First-principles data

Compound & Symmetry & System & Functional & Remark & Result \\
\hline
the gas-phase dissociative ionization e⁻ + Al(OAc)3 → Al(OAc)2⁺ + OAc + 2 e⁻ & - & - & B2GP-PLYP-D3(BJ)//ωB97X-D3(BJ) & not checked against measurements & thermochemical threshold at 0 K 11.37 eV \\
polar orthorhombic (Pca21) Hf0.5Zr0.5O2 with Sr on 6.25% of the cation sites and compensating vacancies on 3.12% of the O sites & - & (001) film at 0% biaxial strain, one quasi-random Hf15Zr15Sr2O62 cell, single domain, axis 1 the long one and 3 along the polarization as counted from fluorite & LDA & not checked against measurements & elastic tensor component C44 85 GPa; elastic tensor component C55 81 GPa; elastic tensor component C66 108 GPa \\
third transition state in the aqueous cleavage of the Si-O bond of SiF3-OSi(OSiH3)3 (a cluster model of SiO2) by acid hydrolysis with H3O⁺ & - & 3 further explicit waters, etchant at 1 mol/L, associative path; at this point: H transfer & ωB97M-V/SMD//B3LYP-D4 & - & Wiberg index of the scissile Si–O bond to the leaving group 0.44; partial charge on the central Si from IAO population analysis 2.04 e; IAO charge on the leaving O -0.88 e \\
CH3CHCHC* on Si-terminated NbSi2(10-12) & - & - & rev-vdW-DF2 & - & net Bader charge of the adsorbate -2.10 e; Δφ on adsorption at 1.53 nm² per adsorbate -0.33 eV; wavenumber of the stiffest harmonic adsorbate mode 3007 1/cm \\
non-crystalline HfO2 with 6.7 surface OH groups per square nanometer & - & reaction O-H* + Ru(C6H6)(chd) → O-Ru(chd)(C6H6·H)* (Ru(C6H6)(chd) = (benzene)(1,3-cyclohexadiene)ruthenium), 1.19 nm² cell & HSE06-D3(BJ)//r2SCAN+rVV10 & not checked against measurements; one patch of a glass that a learned potential made & adsorbed-product state energy with respect to the isolated reactants (with annealing of the surface) -0.23 eV \\
stack of 5 MoS2 monolayers arranged AbA, BcB, CaC, AbA, BcB from bottom to top & - & sites lettered from the bottom, anions in capitals & LDA & not checked against measurements & valence band maximum with respect to the top-surface vacuum level -5.536 eV; E_CBM − E_vac (top side) -4.804 eV \\
α-cristobalite SiO2(101) with 4.9 single silanols per nm² & - & etch step (*O)2HfF2 + HF(g) + H2O(g) → (*O)HfF3 + *OH + H2O(g) (HF breaking the Hf-O back bond, with H2O as the proton's relay; once the site has reacted with 1 HF; Hf in place of the reacting Si atom; the site also has a dative bond to *OH), 1.63 nm² cell & r2SCAN+rVV10 & - & highest occupied orbital energy of the initial slab on the absolute vacuum scale -8.31 eV; energy of the lowest unoccupied state of the initial slab, referenced to vacuum -1.82 eV; highest occupied energy level of the slab relative to vacuum after the reaction step and removal of any gaseous product -8.26 eV; slab LUMO energy vs. vacuum after reaction, with any gas-phase product removed -1.99 eV \\
interstitial C at the coincidence interface of C54 TiSi2(001) with Si-terminated 3C-SiC(111) & - & one solute atom per 0.59 nm², matched at 3:7 surface cells, rotated by 10.7°, SiC strained by 1.6% and 1%, with a the shortest axis and c the longest & PBEsol & not checked against measurements; an idealized interface, with no sites tried inside the SiC & segregation energy of the most favorable segregation site, with respect to an interstitial site in bulk TiSi2 (negative for binding) -1.37 eV \\
dissociation of adsorbed CH3CH2CH2 into adsorbed CH3CHCH2 and adsorbed H on the Si-terminated (021) surface of C49-TiSi2 (indexed with a < c < b) & - & - & RPBE//rev-vdW-DF2 & - & activation energy (Ea) relative to the adsorbed reactant state 1.77 eV \\
ordered Hf0.5Zr0.5O2 & Pc, monoclinic & Ga substituting for Hf, polar orthorhombic phase, Hf and Zr in alternate (001) planes, charge -2, spin 1/2, about C1 symmetry, nucleus: O with 2 Zr at 2.06 to 2.16 Å and 1 Hf at 2.09 Å, 2.67 Å from the atom with the most spin & HSE06 & this charge is never the stable one & ¹⁷O principal hyperfine coupling constant (smallest in magnitude) -32.8 MHz; ¹⁷O HFC principal value Aii (second largest in magnitude) -32.9 MHz; oxygen-17 hyperfine interaction tensor eigenvalue farthest from zero -43.4 MHz; core-polarization contribution to the ¹⁷O isotropic hyperfine coupling constant 2.07 MHz \\
TaSi2 & P6222 & randomly placed Si atoms on Ta sites, 12.2 per 100 lattice sites, or 37% of the Ta sites & PBEsol & the lattice partly rebuilt itself on relaxing & Fermi-level DOS per atom 0.32 states/(eV atom) \\
SnPdY & Pnma, orthorhombic & r2SCAN structure, axes b < a < c & r2SCAN & - & ballistic conductance per unit area across the (001) plane 0.321 ×10¹⁵ S/m²; ballistic conductance per unit area across the (100) plane 0.383 ×10¹⁵ S/m²; ballistic conductance per unit area across the (010) plane 0.475 ×10¹⁵ S/m²; ballistic conductance per unit area across the (110) plane 0.446 ×10¹⁵ S/m²; ballistic conductance per unit area across the (101) plane 0.365 ×10¹⁵ S/m²; ballistic conductance per unit area across the (011) plane 0.446 ×10¹⁵ S/m² \\
aqueous cleavage of the Si-Cl bond of Si(OSiH3)3-Cl (a cluster model of SiO2 with leftover Cl) by water (helped by HF) & - & 3 further explicit waters, etchant at 1 mol/L, associative path & ωB97M-V/C-PCM//B3LYP-D4 & this method missed its lab check & ΔG of the reactant complex vs. separated reactants (25 °C) 43.1 kJ/mol; G_rel of the 1st TS (forming Si–O bond, 25 °C, zero at separated reactants) 58.8 kJ/mol; G(adduct intermediate) − G(separated reactants) at 25 °C 55.2 kJ/mol; G(product complex) − G(separated reactants) at 25 °C 7.2 kJ/mol \\
Al(CH3)I2(ads) on Mo(111) & - & - & rev-vdW-DF2 & this method missed its lab check on binding energies & free energy of adsorption with harmonic vibrational contributions at 200 °C and 10 Pa -2.61 eV; free energy of adsorption with harmonic vibrational contributions at 300 °C and 10 Pa -2.32 eV; free energy of adsorption with harmonic vibrational contributions at 400 °C and 10 Pa -2.03 eV \\
aqueous oxidation of the Si-Si bond of SiH2(OH)-SiH2CH3 (a cluster model of carbon-doped silicon) by H2O2 & - & 3 further explicit waters, etchant at 1 mol/L, multistep oxidation & r2SCAN-D4/SMD//B3LYP-D4 & this method missed its lab check & activation free energy at 25 °C (largest rise from the reactants or any earlier minimum) 67.9 kJ/mol; base-10 logarithm of the per-bond Eyring rate in s⁻¹ at 25 °C and an etchant concentration of 1 mol L⁻¹ 0.9 \\
SiH3CH3/PtSi(011), Si-terminated, axes b < a < c & - & - & r2SCAN+rVV10//rev-vdW-DF2 & the same calculation in rev-vdW-DF2 missed its lab check & Ead (negative = bound) -0.33 eV; E_form (ref. CH4(g), SiH4(g), H2(g)) -0.07 eV \\
the gas-phase reaction GaMe(NH2)2 → GaMe(NH2) + NH2 & - & - & a collision-limit estimate on ωB97M-V//PBE0-D3(BJ) & not checked against measurements; a structure keeps a stray imaginary mode & upper-limit estimate of log10(k∞ / s⁻¹) at T = 200 °C -24.0; upper-limit estimate of log10(k∞ / s⁻¹) at T = 300 °C -16.7; upper-limit estimate of log10(k∞ / s⁻¹) at T = 400 °C -11.6 \\
gas-phase reaction AsMe2(OMe) → AsMe2 + OMe & - & - & PBE0-D3(BJ) & not checked against measurements & bond dissociation energy at 298 K (as an enthalpy) 280.7 kJ/mol; entropy of reaction, ΔS_rxn (T = 298 K, P = 1 bar) 162 J/(mol K) \\
gaseous SnCl2(NHMe2) & - & - & PBE0-D3(BJ) & - & permanent dipole moment 5.95 D; energy of the highest-lying occupied molecular orbital -7.05 eV; calculated E_LUMO − E_HOMO 5.85 eV; vibrational zero-point energy 256.4 kJ/mol; standard-state entropy at 298 K 413 J/(mol K); calculated harmonic wavenumber of the strongest IR absorption band 304 1/cm \\
reaction TiHF3* + H* → TiF3* + H2* on Al-terminated γ-TiAl(110) & - & - & rev-vdW-DF2 & the saddle is only one stage's, and another may be higher; DFT didn't follow the whole path & transition-state Ti–H bond length for the bond being broken 1.74 Å; H–H distance at the transition state (forming bond) 1.25 Å; absolute value of the transition-state imaginary frequency, frozen slab 566 1/cm; Q_ads^TS (Bader, net) -1.88 e; zero-point vibrational energy correction to the forward reaction barrier -0.07 eV \\
monoclinic gallium sesquioxide & - & interstitial Cu atom, with the pure elements as reservoirs & rev-vdW-DF2 with HSE06 band edges & a lower state may be missing; not checked against measurements & midgap formation energy 1.74 eV; defect charge state q (EF at midgap) 1 e \\
hexagonal La2O3 & P-3m1 & F migration by the vacancy mechanism, path: the lowest for long-range travel within one plane, on O's site, paired with a vacancy of O, charge +3 & r2SCAN & the pair may not be bound; a rival form or path lies close; not checked against measurements & migration barrier at a hydrostatic volumetric strain of -1.5% 0.721 eV; migration barrier at a hydrostatic volumetric strain of +1.5% 0.627 eV; migration energy at -2% biaxial strain in the (001) plane 0.779 eV; migration energy at +2% biaxial strain in the (001) plane 0.570 eV; diffusion barrier for the most favourable orientation under uniaxial [100] loading, strain -1% 0.675 eV; diffusion barrier for the most favourable orientation under uniaxial [100] loading, strain +1% 0.651 eV \\
wurtzite GaN with Zn on 16.7% of the cation sites and Zr on 16.7% of the cation sites & - & (0001) film at +2% biaxial strain, one quasi-random Ga32Zn8Zr8N48 cell, single domain & r2SCAN+rVV10 & this method missed its lab check & effective piezoelectric coefficient d33,f of a clamped film along the film normal 9.61 pm/V \\
clean (100) surface of TiN & - & bis(tert-butylimido)bis(dimethylamido)molybdenum adsorbed on a full inhibitor layer of 3-hexyne (bound by hexyne → C6H9* + ½ H2; 2.8 per nm²), less one molecule per cell,, 1.78 nm² cell & transition-state theory on r2SCAN+rVV10 & not checked against measurements; with estimated vibrations & Arrhenius activation energy Ea,des for desorption of the intact molecule, T = 250 °C 0.95 eV; log10 of the pre-exponential for desorption of the adsorbed molecule without reaction, in s⁻¹, at 250 °C 19.7; log10 of the rate coefficient for molecular desorption in s⁻¹ at 150 °C 8.3; log10 of the rate coefficient for molecular desorption in s⁻¹ at 250 °C 10.5; log10 of the rate coefficient for molecular desorption in s⁻¹ at 350 °C 12.0 \\